Computed values

Y3ZnAl2 (space group P-3m1)
functional: r2SCAN meta-GGA
number of electrons in occupied 4d states per Y atom: 2.3
centre of gravity of the occupied Y 4d states with respect to the Fermi energy: -1.89 eV
number of electrons in occupied 3d states per Zn atom: 9.9
centre of gravity of the occupied Zn 3d states with respect to the Fermi energy: -7.22 eV
number of electrons in occupied 3p states per Al atom: 2.4
centre of gravity of the occupied Al 3p states with respect to the Fermi energy: -1.96 eV